Simulation summary

WMoSeTe3 in P3m1, Bi substituting for Mo, 1 in 4 by RPBE (remark: doubtful: the moment doesn't fit the electron count, so bands are partly filled on this k-mesh) => net spin moment of the cell 1.125 μB, largest spin moment on one atom 0.133 μB
InGa3S6 in R3, neutral In-on-Ga antisite (site 3 of 3), 30-atom cell, from the pure elements by PET-OMat-S (machine-learned potential) => formation energy 0.1 eV
Mg$_3$Ag in Immm by DFT-PBE => volume 20 Å³ per atom
Li$_2$AgSn in Fm$\bar{3}$m, (110) surface, slab thickness = 8.9 Å by DFT-PBE (remark: doubtful) => density of states within about 0.2 eV of the Fermi level 0.344 states/eV per atom
GaAl$_2$Sb$_2$As in Imm2, (100) surface, slab thickness = 6.4 Å by DFT (r2SCAN) => surface energy 0.7 J/m²
GeSb$_2$SeTe$_3$ in R3m, freestanding sheet, 1-layer-thick film by r²SCAN+rVV10 (remark: doubtful) => ionization energy 4.5 eV
TiVP$_4$O$_{14}$ in P1 by DFT (r2SCAN) => largest spin moment on one atom 0.809 μB, energy of mixing from VP2O7 and TiP2O7 in the P21 structure 0.682 meV/atom
2H-LiNbS$_2$ in P6$_3$/mmc by WC => calculated widest gap near the Fermi level 0.669 eV, calculated gap between filled and empty levels 0.669 eV
TiSTe, freestanding sheet by DFT-PBEsol (remark: doubtful) => ionization energy 5.1 eV
In3Ga2AlN6 in P3m1 by DFT-PBEsol => formation energy -0.3 eV per atom
ordered Hf$_{0.25}$Zr$_{0.25}$Ti$_{0.5}$N in I$\bar{4}$m2, neutral N monovacancy (next to 1 Hf, 3 Ti and 2 Zr), 32-atom simulation cell by DFT-PBEsol => density of states within about 0.4 eV of the Fermi level 0.411 states/eV per atom
Ti2SiGeO8 in Immm by DFT-PBEsol => volume 9 Å³ per atom
ordered Hf$_{0.5}$Zr$_{0.5}$In in P2$_1$/m by DFT-PBEsol => density of states within about 0.2 eV of the Fermi level 0.656 states/eV per atom
ZnGeAs$_2$, (110)-oriented film, ≈8 Å thick, As → P substitution at the outermost As sites by hybrid DFT (HSE06) => calculated band gap 1.0 eV
ordered Ba$_{0.75}$Ca$_{0.25}$ZrO$_3$ in P$\bar{4}$2m by HSE03 (remark: doubtful: it includes the strain energy of another functional's geometry) => energy of mixing from BaZrO3 and CaZrO3 in the I4/mcm structure 19.59 meV/atom
NaFeAs in P4/nmm, (100) surface, slab thickness = 3.9 Å by DFT-PBEsol (remark: doubtful) => surface energy 1.1 J/m²